Calculated properties

| compound | functional | result |
|---|---|---|
| silicon atom hopping along the O-Si⁴⁺-O linkage in model A of the amorphous SiO₂ network (around site 21, Si-O-Si bond angles of 125° and 130°) | HSE06 (VASP, on a learned potential's structure, mesh: 2) | ΔE of the hop 0.400 eV |
| As substituting for Si in atomic layer 1 of the interface between amorphous Ti₀.₅₀Si₀.₅₀ and Si (site 2, coordinated by 2 Ti and 2 Si, sample 10) | HSE06 + SOC | segregation energy relative to the bulk -1.16 eV; electron Schottky barrier shift ΔφBn -0.068 eV |